{"formula": "amorphous SiO2 with 4.1 OH per nm²", "case": "reaction O-[C3H9Si]* + Hf(MeCp)2Me2 → O-Hf(MeCp)2Me* + [C3H9Si]Me (Hf(MeCp)2Me2 = dimethylbis(methylcyclopentadienyl)hafnium) at a full inhibitor layer of (dimethylamino)trimethylsilane (bound by SiMe3(NMe2) + H* → SiC3H9* + C2H7N; 2.8 per nm²), 1.45 nm² cell", "xc": "optB88-vdW//r2SCAN+rVV10", "remark": "not checked against measurements; a higher saddle may lie on the way; one patch of a glass that a learned potential made; the slab has a lower form", "transition-state energy relative to the separated reactants [eV]": 2.21, "E_TS − E_IS, with the adsorbed state as initial state (IS) [eV]": 3.09}